GGA-PBEsol predicts that TiNbAl2 [I4/mmm, No. 139] has a modulus of elasticity in shear of 55 GPa and an E of 146 GPa.
r2SCAN+rVV10 gives LiCu4Mg9BeAl5Te20 [P1, No. 1] a ρ_calc of 4.43 g/cm³, an energy above the lowest-energy combination of other phases of 22 meV/atom and an E_coh of 3.39 eV per atom.
r²SCAN predicts that Mn2ZnB2 [Cmmm, No. 65] has a magnetization M of 1.1 μB per atom.
r²SCAN predicts that TlBa2W2ReO12 [C2/c, No. 15] has a magnetization M of 0.0 μB per atom.
GGA-PBEsol predicts that Ti10Cd2PbB16 [P3m1, No. 156] has a magnetization M of 0.0 μB per atom.
r²SCAN gives a (112) slab of MnFe5Al2 [P-4m2, No. 115] a surface energy γ of 1.8 J m⁻².
r²SCAN gives a (01-12) slab of corundum-type Rh2O3 an ionisation energy of 5.0 eV.
HSE gives Al2AsP [I-42d, No. 122] a calculated Eg of 2.1 eV.